First-principles data

r2SCAN+SOC run on K3Au5Tl (space group Imma, no. 74), DFT-r2SCAN optimised structure, a_0 < c_0 < b_0 finished: areal ballistic conductance for transport normal to the (111) plane = 0.194 ×10¹⁵ S/m²
hybrid DFT (HSE06) run on CaZn2Al2 (space group I4/mmm, no. 139), r2SCAN-relaxed structure finished: areal ballistic conductance for transport normal to the (001) plane = 0.575 ×10¹⁵ S/m², areal ballistic conductance for transport normal to the (100) plane = 0.638 ×10¹⁵ S/m², areal ballistic conductance for transport normal to the (110) plane = 0.640 ×10¹⁵ S/m², areal ballistic conductance for transport normal to the (101) plane = 0.664 ×10¹⁵ S/m², areal ballistic conductance for transport normal to the (111) plane = 0.648 ×10¹⁵ S/m²
DFT (PBEsol) run on Ba3Al2Ge2 (space group Immm, no. 71), r²SCAN geometry, a < b < c setting finished: areal ballistic conductance for transport normal to the (111) plane = 0.238 ×10¹⁵ S/m²
hybrid DFT (HSE06) run on CaIrSi3 (space group I4mm), r2SCAN structure finished: areal ballistic conductance for transport normal to the (001) plane = 0.499 ×10¹⁵ S/m², areal ballistic conductance for transport normal to the (100) plane = 0.431 ×10¹⁵ S/m², areal ballistic conductance for transport normal to the (110) plane = 0.445 ×10¹⁵ S/m², areal ballistic conductance for transport normal to the (101) plane = 0.456 ×10¹⁵ S/m², areal ballistic conductance for transport normal to the (111) plane = 0.448 ×10¹⁵ S/m²
r2SCAN+SOC run on HfCo2Si2 (space group I4/mmm), r2SCAN structure finished: areal ballistic conductance for transport normal to the (001) plane = 0.743 ×10¹⁵ S/m², areal ballistic conductance for transport normal to the (100) plane = 0.493 ×10¹⁵ S/m², areal ballistic conductance for transport normal to the (110) plane = 0.473 ×10¹⁵ S/m², areal ballistic conductance for transport normal to the (101) plane = 0.528 ×10¹⁵ S/m², areal ballistic conductance for transport normal to the (111) plane = 0.501 ×10¹⁵ S/m²
LAK run on NbPtSi (space group Pnma, no. 62), r2SCAN-optimized geometry with lattice parameters b < a < c finished: areal ballistic conductance for transport normal to the (001) plane = 0.408 ×10¹⁵ S/m², areal ballistic conductance for transport normal to the (100) plane = 0.320 ×10¹⁵ S/m², areal ballistic conductance for transport normal to the (010) plane = 0.420 ×10¹⁵ S/m², areal ballistic conductance for transport normal to the (110) plane = 0.389 ×10¹⁵ S/m², areal ballistic conductance for transport normal to the (101) plane = 0.362 ×10¹⁵ S/m², areal ballistic conductance for transport normal to the (011) plane = 0.398 ×10¹⁵ S/m²
LAK run on CaZn2Si2 (space group I4/mmm, no. 139), r2SCAN-relaxed structure finished: areal ballistic conductance for transport normal to the (001) plane = 0.218 ×10¹⁵ S/m², areal ballistic conductance for transport normal to the (100) plane = 0.284 ×10¹⁵ S/m², areal ballistic conductance for transport normal to the (110) plane = 0.273 ×10¹⁵ S/m², areal ballistic conductance for transport normal to the (101) plane = 0.281 ×10¹⁵ S/m², areal ballistic conductance for transport normal to the (111) plane = 0.273 ×10¹⁵ S/m²
DFT (PBEsol) run on MoCoB (space group Pnma, no. 62), r2SCAN-optimized geometry with lattice parameters b < a < c finished: areal ballistic conductance for transport normal to the (111) plane = 0.244 ×10¹⁵ S/m²
hybrid DFT (HSE06) run on Ni3Sn (space group Pmmn, no. 59), DFT-r2SCAN optimised structure, a_0 < c_0 < b_0 finished: areal ballistic conductance for transport normal to the (001) plane = 0.779 ×10¹⁵ S/m², areal ballistic conductance for transport normal to the (100) plane = 0.785 ×10¹⁵ S/m², areal ballistic conductance for transport normal to the (010) plane = 0.684 ×10¹⁵ S/m², areal ballistic conductance for transport normal to the (110) plane = 0.772 ×10¹⁵ S/m², areal ballistic conductance for transport normal to the (101) plane = 0.828 ×10¹⁵ S/m², areal ballistic conductance for transport normal to the (011) plane = 0.714 ×10¹⁵ S/m²
DFT (r2SCAN) run on MgAlSi (space group Pnma, no. 62), r2SCAN-optimized geometry with lattice parameters b < a < c finished: areal ballistic conductance for transport normal to the (001) plane = 0.567 ×10¹⁵ S/m², areal ballistic conductance for transport normal to the (100) plane = 0.274 ×10¹⁵ S/m², areal ballistic conductance for transport normal to the (010) plane = 0.660 ×10¹⁵ S/m², areal ballistic conductance for transport normal to the (110) plane = 0.582 ×10¹⁵ S/m², areal ballistic conductance for transport normal to the (101) plane = 0.410 ×10¹⁵ S/m², areal ballistic conductance for transport normal to the (011) plane = 0.623 ×10¹⁵ S/m²
DFT (r2SCAN) run on BaNi12B6 (space group R-3m, no. 166), r2SCAN-relaxed structure finished: areal ballistic conductance for transport normal to the (0001) plane = 0.439 ×10¹⁵ S/m², areal ballistic conductance for transport normal to the (10-10) plane = 0.495 ×10¹⁵ S/m², areal ballistic conductance for transport normal to the (11-20) plane = 0.486 ×10¹⁵ S/m², areal ballistic conductance for transport normal to the (10-11) plane = 0.459 ×10¹⁵ S/m²
LAK run on La4Pb3 (space group I-43d, no. 220), r2SCAN-relaxed structure (remark: its Fermi surface is small, so slight doping could change this greatly; it has a gap, or nearly one, in some functional, so may be no metal) finished: areal ballistic conductance for transport normal to the (001) plane = 0.0145 ×10¹⁵ S/m², areal ballistic conductance for transport normal to the (110) plane = 0.0132 ×10¹⁵ S/m², areal ballistic conductance for transport normal to the (111) plane = 0.0135 ×10¹⁵ S/m²
LAK run on Mg2Ga (space group P-62c, no. 190), r2SCAN-relaxed structure finished: areal ballistic conductance for transport normal to the (0001) plane = 0.437 ×10¹⁵ S/m², areal ballistic conductance for transport normal to the (10-10) plane = 0.326 ×10¹⁵ S/m², areal ballistic conductance for transport normal to the (11-20) plane = 0.324 ×10¹⁵ S/m², areal ballistic conductance for transport normal to the (10-11) plane = 0.407 ×10¹⁵ S/m²
DFT (PBEsol) run on LiCaSi2 (space group Pnma, no. 62), r2SCAN-optimized geometry with lattice parameters b < a < c finished: areal ballistic conductance for transport normal to the (001) plane = 0.205 ×10¹⁵ S/m², areal ballistic conductance for transport normal to the (100) plane = 0.229 ×10¹⁵ S/m², areal ballistic conductance for transport normal to the (010) plane = 0.366 ×10¹⁵ S/m², areal ballistic conductance for transport normal to the (110) plane = 0.360 ×10¹⁵ S/m², areal ballistic conductance for transport normal to the (101) plane = 0.220 ×10¹⁵ S/m², areal ballistic conductance for transport normal to the (011) plane = 0.355 ×10¹⁵ S/m²
DFT (r2SCAN) run on SrAg4Sb2 (space group R-3m, no. 166), r2SCAN-relaxed structure finished: areal ballistic conductance for transport normal to the (0001) plane = 0.0971 ×10¹⁵ S/m², areal ballistic conductance for transport normal to the (10-10) plane = 0.119 ×10¹⁵ S/m², areal ballistic conductance for transport normal to the (11-20) plane = 0.119 ×10¹⁵ S/m², areal ballistic conductance for transport normal to the (10-11) plane = 0.120 ×10¹⁵ S/m²
DFT (PBEsol) run on Li2La2Ge3 (space group Cmcm, no. 63), DFT-r2SCAN optimised structure, a_0 < c_0 < b_0 finished: areal ballistic conductance for transport normal to the (001) plane = 0.127 ×10¹⁵ S/m², areal ballistic conductance for transport normal to the (100) plane = 0.128 ×10¹⁵ S/m², areal ballistic conductance for transport normal to the (010) plane = 0.0678 ×10¹⁵ S/m², areal ballistic conductance for transport normal to the (110) plane = 0.127 ×10¹⁵ S/m², areal ballistic conductance for transport normal to the (101) plane = 0.129 ×10¹⁵ S/m², areal ballistic conductance for transport normal to the (011) plane = 0.122 ×10¹⁵ S/m²
LAK run on Rh5B4 (space group P63/mmc), r2SCAN structure finished: areal ballistic conductance for transport normal to the (0001) plane = 0.475 ×10¹⁵ S/m², areal ballistic conductance for transport normal to the (10-10) plane = 0.451 ×10¹⁵ S/m², areal ballistic conductance for transport normal to the (11-20) plane = 0.459 ×10¹⁵ S/m², areal ballistic conductance for transport normal to the (10-11) plane = 0.454 ×10¹⁵ S/m²
hybrid DFT (HSE06) run on Zr5AlPb3 (space group P6_3/mcm, no. 193), r2SCAN-relaxed structure finished: areal ballistic conductance for transport normal to the (0001) plane = 0.448 ×10¹⁵ S/m², areal ballistic conductance for transport normal to the (10-10) plane = 0.222 ×10¹⁵ S/m², areal ballistic conductance for transport normal to the (11-20) plane = 0.223 ×10¹⁵ S/m², areal ballistic conductance for transport normal to the (10-11) plane = 0.390 ×10¹⁵ S/m²
DFT (PBEsol) run on B2 MgTl (space group Pm-3m), r2SCAN structure finished: areal ballistic conductance for transport normal to the (001) plane = 0.787 ×10¹⁵ S/m², areal ballistic conductance for transport normal to the (110) plane = 0.867 ×10¹⁵ S/m², areal ballistic conductance for transport normal to the (111) plane = 0.909 ×10¹⁵ S/m²
DFT (PBEsol) run on Au2InGa2 (space group P63/mmc) (remark: not checked against measurements) finished: areal ballistic conductance for transport normal to the (0001) plane = 0.505 ×10¹⁵ S/m², areal ballistic conductance for transport normal to the (10-10) plane = 0.687 ×10¹⁵ S/m², areal ballistic conductance for transport normal to the (11-20) plane = 0.698 ×10¹⁵ S/m², areal ballistic conductance for transport normal to the (10-11) plane = 0.678 ×10¹⁵ S/m², ballistic conductance per area, mean over all planes = 0.628 ×10¹⁵ S/m²
DFT (PBEsol) run on La2Au (space group Pnma, no. 62), r2SCAN-optimized geometry with lattice parameters b < a < c finished: areal ballistic conductance for transport normal to the (111) plane = 0.392 ×10¹⁵ S/m²
LAK run on NaSi6 (space group Cmcm, no. 63), r²SCAN geometry, a < b < c setting finished: areal ballistic conductance for transport normal to the (001) plane = 0.277 ×10¹⁵ S/m², areal ballistic conductance for transport normal to the (100) plane = 0.451 ×10¹⁵ S/m², areal ballistic conductance for transport normal to the (010) plane = 0.169 ×10¹⁵ S/m², areal ballistic conductance for transport normal to the (110) plane = 0.430 ×10¹⁵ S/m², areal ballistic conductance for transport normal to the (101) plane = 0.442 ×10¹⁵ S/m², areal ballistic conductance for transport normal to the (011) plane = 0.211 ×10¹⁵ S/m²
RPBE run on MnP-type palladium monosilicide (remark: not checked against measurements) finished: areal ballistic conductance for transport normal to the (111) plane = 0.544 ×10¹⁵ S/m², ballistic conductance per area, mean over all planes = 0.534 ×10¹⁵ S/m²
r2SCAN+SOC run on MgIn3 (space group Pm-3m), r2SCAN structure finished: areal ballistic conductance for transport normal to the (001) plane = 0.757 ×10¹⁵ S/m², areal ballistic conductance for transport normal to the (110) plane = 0.772 ×10¹⁵ S/m², areal ballistic conductance for transport normal to the (111) plane = 0.755 ×10¹⁵ S/m²